## Ni2HfGe2 in I4/mmm, neutral Ni vacancy, 25-atom cell, from the pure elements
PET-OMat-S (machine-learned potential) results
formation energy E_f: 0.3 eV

## Ag₃Al₃Cu in I4mm, No. 107
r2SCAN+rVV10 results
electronic DOS in a window of about ±0.4 eV centered on the Fermi energy: 0.253 states/eV per atom

## AuAgBiSe3 in P21/m
r²SCAN results
remark: doubtful: it includes the strain energy of another functional's geometry
formation energy per atom: -0.2 eV/atom

## Co₇Ge₂Si₂ in P3m1, No. 156, neutral O interstitial, 33-atom host supercell
HSE results
electronic DOS in a window of about ±0.4 eV centered on the Fermi energy: 0.184 states/eV per atom
spin polarisation of the electronic states near the Fermi level: 13.26 %
cell spin magnetic moment: 27.44 μ_B
highest spin magnetic moment among all atomic sites: 1.841 μ_B

## Nb8Au in I4/mmm, (100) surface, 9.7 Å film
SOGGA results
workfunction: 3.8 eV

## AlAuHfNi in P3̄m1, No. 164, Ta incorporated on the Hf sublattice, substitution level 1/8
r²SCAN results
substitution energy: 1.3 eV

## Pt₃W in P6₃/mmc, No. 194, Ta incorporated on the W sublattice, substitution level 1/6
r2SCAN+SOC results
remark: doubtful: it includes the strain energy of another functional's geometry
substitution energy: -2.2 eV

## dicobalt boride (Co₂B) in I4/mcm, No. 140, Mo incorporated on the Co sublattice, substitution level 1/16
BEEF-vdW results
electronic DOS in a window of about ±0.4 eV centered on the Fermi energy: 0.969 states/eV per atom
spin polarisation of the electronic states near the Fermi level: -43.57 %
cell spin magnetic moment: 12.44 μ_B
highest spin magnetic moment among all atomic sites: 1.353 μ_B